Within r2SCAN+rVV10, the band of the C-C stretch of CH3 bonded to C (mixed with the C-C stretch of CH2 bonded to C and Si; one mode per cell) at the reacting site before the step O-H* + O-Si(nPr)Cl2* → (O)2Si(nPr)Cl* + HCl (earlier: Si(nPr)Cl3 binds at O-H and loses Cl as HCl) on amorphous SiO2 with 4.1 OH per nm² (1.5 nm² cell) (remark: such values missed their lab check in r2SCAN+rVV10; one small patch, and a learned potential made the glass) is found to have a harmonic wavenumber of 1045 cm⁻¹ and a harmonic vibrational frequency upon H-to-D isotopic substitution of 863 cm⁻¹. Within PBEsol, the band of the Hf-O stretch of OH bonded to two Hf (mixed with the bend of OH bonded to two Hf; 2 modes per cell) at the reacting site after the step O-H* + TaCl5 → O-TaCl4* + HCl on hydroxyl-terminated monoclinic HfO2(-111) with 2.3 terminal and 2.3 bridged OH per nm² (1.3 nm² cell) (remark: such values missed their lab check in r2SCAN+rVV10; the product may have lower forms; less sure, as it couples to atoms that were held) is found to have an intensity-weighted centroid of the harmonic frequencies of 512 cm⁻¹. A nearest-neighbor B(Ga)–As(N) pair in wurtzite gallium nitride (charge +4, C1 symmetry, local vibrational mode: the 3rd highest of 5 found about its light atoms, mostly of atoms other than the defect's B) was studied in RPBE at r2SCAN's lattice (remark: further local modes may be missing; may lie within the host's longitudinal optical band), where its harmonic wavenumber equals 737 cm⁻¹. A loss peak (mostly the antisymmetric C-H stretch of CH3 bonded to Si) in the infrared difference spectrum (after less before, reacting groups only, field normal to the surface, 20 cm-1 line width) of the step O-SiMe3* + TiCl4 → O-TiCl3* + SiMe3Cl (earlier: SiMe3(NMe2) binds at O-H and loses NMe2 as HNMe2) on hydroxylated α-Al2O3(0001) with a bridging OH density of 15.3 nm⁻² (1.4 nm² cell) was studied in r2SCAN+rVV10 (remark: such values missed their lab check in r2SCAN+rVV10; the product may have lower forms), where its harmonic wavenumber equals 3081 cm⁻¹. A nearest-neighbor H(i)–N(C) pair in cubic diamond (carbon) (charge +1, C3v symmetry, local vibrational mode: the only one, mainly a stretch of N-H) was studied in RPBE at r2SCAN's lattice (remark: rough, as the stretch pulls hard on its neighbours), where its harmonic wavenumber equals 2627 cm⁻¹. Within PBEsol, the band of the symmetric N-H stretch of hydrogen-bonded NH2 bonded to Si (one mode per cell) at the reacting site after the step N-H* + Hf(NMe2)4 → N-Hf(NMe2)3* + HNMe2 on Si3N4 (amorphous, surface NH2: 4.3 nm⁻², surface NH: 4.3 nm⁻²) (1.2 nm² cell) (remark: such values missed their lab check in r2SCAN+rVV10; one small patch, and a learned potential made the glass; the product may have lower forms) is found to have a harmonic wavenumber of 3411 cm⁻¹. Within HSE06, a nearest-neighbor H(i)–N(B) pair in h-boron nitride [P63/mmc] (at the measured lattice, charge 0, Cs symmetry, local vibrational mode: the only one, mainly a stretch of N-H) is found to have a harmonic wavenumber of 3659 cm⁻¹. Within r2SCAN+rVV10, the band of the symmetric Si-H stretch of SiH3 bonded to Si (one mode per cell) at the reacting site after the step Si2H6(g) → SiH3* + SiH3* (at the two atoms of one dimer (bare Si and bare C)) on otherwise H-covered Si(001)-2×1 (2.4 nm² cell) (remark: the product may have lower forms) is found to have a harmonic wavenumber of 2188 cm⁻¹, a ν_anh (Morse estimate) of 2110 cm⁻¹ and a harmonic vibrational frequency upon H-to-D isotopic substitution of 1559 cm⁻¹. The band of the bend of SiH bonded to two Ge and Si (the higher in wavenumber of 2 such; one mode per cell) at the reacting site before the step Cl* + H* → HCl(g) (at neighbouring atoms of two dimers in one row (Si-Cl and Si-H)) on otherwise clean Si0.25Ge0.75(001)-2×1 (2.5 nm² cell) was studied in r2SCAN+rVV10, where its harmonic wavenumber equals 613 cm⁻¹ and its harmonic vibrational frequency upon H-to-D isotopic substitution equals 452 cm⁻¹. The band of the O-C stretch of CH3 bonded to O (one mode per cell) at the reacting site before the step OMe* → H2C=O* + H* (earlier: OMe is adsorbed alone) on bare (0001)-oriented Ru (1.0 nm² cell) was studied in PBEsol (remark: such values missed their lab check in r2SCAN+rVV10), where its harmonic wavenumber equals 1004 cm⁻¹. Within HSE06 at r2SCAN's lattice, Al on In's site next to Si on In's site in bixbyite In2O3 [Ia-3] (charge +1, C1 symmetry, local vibrational mode: the 3rd highest of 8 found about its light atoms, mainly a stretch of O-Si) (remark: its lab check passed, but had no case like this; the structure may be metastable in r2SCAN; the defect has a further local mode, which wasn't calculated) is found to have a harmonic wavenumber of 764 cm⁻¹. Within rev-vdW-DF2, the band of the rock of SiH2 bonded to N and O (one mode per cell) at the reacting site before the step O-SiH2(NEt2)* + H2O → O-SiH2(OH)* + HNEt2 (earlier: SiH2(NEt2)2 binds at O-H and loses NEt2 as HNEt2) on amorphous InGaZnO4 with 6.9 OH per nm² (1.2 nm² cell) (remark: such values missed their lab check in r2SCAN+rVV10; one small patch, and a learned potential made the glass) is found to have a harmonic wavenumber of 681 cm⁻¹.